WC gives Sb substituting for Si in Cu2CdSiSe2Te2 (space group C2) (1 in 5) (remark: doubtful) a net spin moment of the cell of 0.474 μB and a largest spin moment on one atom of 0.041 μB.

DFT (LDA) gives the (1 0 0) MnCoSn4 surface (space group I422, tetragonal) (12.9 Å film) (remark: doubtful: it includes the strain energy of another functional's geometry) a surface energy of 1.17 J/m².

PET-OMAD-S (machine-learned potential) predicts that the neutral point defect V_Mg (site 2 of 3) in CaMg5Se6 (space group C2/m, monoclinic) (36-atom cell, from the pure elements) has a defect formation energy of 3.80 eV.

DFT (PBEsol) gives the neutral point defect V_Te in Ti6PtTe2 (space group P-62m, hexagonal) (27-atom cell, from the pure elements) a defect formation energy of 4.03 eV.